First-principles data

[hybrid DFT (HSE06)] BN (F-43m), O on N's site next to a vacancy of B, charge 0, spin 1, about C3v symmetry, nucleus: B with 4 N at 1.56 Å, 2.88 Å from the atom with the most spin, mean of 6 alike (remark: in a test radical the isotropic part was over 25% off the all-electron value): a_iso(¹¹B) = -0.96 MHz, b(¹¹B) (A∥ = a + 2b) = 0.37 MHz